formula; space group; case; method; remark; result
cubic BAs; F-43m; Si on As's site next to a vacancy of B, in its lowest form at each charge; DD-r2SCAN; not checked against measurements; "(-1/-2) double acceptor level above the valence band 1.03 eV; dε(-1/-2)/dP, referenced to the VBM -6 meV/GPa; pressure coefficient of the (-1/-2) transition level relative to the conduction band, as depth below the CBM 0 meV/GPa"
m-HfO₂; -; aluminum–sulfur defect pair (Al_Hf–S_O), ground-state configuration in each charge state; r²SCAN; "its two charges lie on unlike sites or axes; not checked against measurements"; "(+3/-1) transition level above the valence band 1.58 eV; dε(+3/-1)/dP, referenced to the VBM 17 meV/GPa; pressure coefficient of the (+3/-1) transition level relative to the conduction band, as depth below the CBM -12 meV/GPa"